{"compound": "HF-adsorbed a-InGaZnO4 (7.7 HF/nm², initially bare surface)", "system": "1.16 nm^2 surface supercell", "method": "r2SCAN+rVV10", "remark": "a rebuilt layer, which a real surface needn't reach; from a provisional projection; one patch of a glass that a learned potential made", "back-bond strength as mean ICOHP before modification, Zn–O bonds that stay intact at surface Zn bonding to 1 added F [eV]": -1.95, "bond-averaged ICOHP for intact back bonds from surface Zn with 1 added F to neighboring O, after modification [eV]": -1.66}
{"compound": "initially bare monoclinic ZrO2 (-111) surface at a HCl coverage of 0.8 nm⁻²", "system": "1.33 nm^2 surface supercell", "method": "r2SCAN+rVV10", "remark": "from a provisional projection", "back-bond strength as mean ICOHP before modification, Zr–O bonds that stay intact at surface Zr bonding to 1 added Cl [eV]": -4.45, "bond-averaged ICOHP for intact back bonds from surface Zr with 1 added Cl to neighboring O, after modification [eV]": -3.94}
{"compound": "initially bare a-Al2O3 after replacement of 9.9 O/nm² with F (2 F per O replaced)", "system": "1.11 nm^2 surface supercell", "method": "r2SCAN+rVV10", "remark": "a rebuilt layer, which a real surface needn't reach; from a provisional projection; one patch of a glass that a learned potential made; the slab may be too thin", "average ICOHP per intact Al–O backbond prior to modification, for raised surface Al coordinated to 4 added F [eV]": -6.14, "mean ICOHP of unbroken Al–O backbonds after surface modification (lifted surface Al bound to 4 added F) [eV]": -5.73}
{"compound": "initially bare amorphous HfO2, after adsorbing 10.0 HBr per nm²", "system": "1.20 nm² cell", "method": "r2SCAN+rVV10", "remark": "a rebuilt layer, which a real surface needn't reach; from a provisional projection; one patch of a glass that a learned potential made", "back-bond strength as mean ICOHP before modification, Hf–O bonds that stay intact at surface Hf bonding to 1 added Br [eV]": -4.94, "bond-averaged ICOHP for intact back bonds from surface Hf with 1 added Br to neighboring O, after modification [eV]": -4.62}
{"compound": "rearranged model of OH-containing a-SiO2 with HF adsorbed at an areal density of 2.8 nm⁻²", "system": "1.45 nm^2 surface supercell", "method": "r2SCAN+rVV10", "remark": "a rebuilt layer, which a real surface needn't reach; from a provisional projection; one patch of a glass that a learned potential made", "back-bond strength as mean ICOHP before modification, Si–O bonds that stay intact at surface Si bonding to 1 added F [eV]": -8.91, "bond-averaged ICOHP for intact back bonds from surface Si with 1 added F to neighboring O, after modification [eV]": -8.98}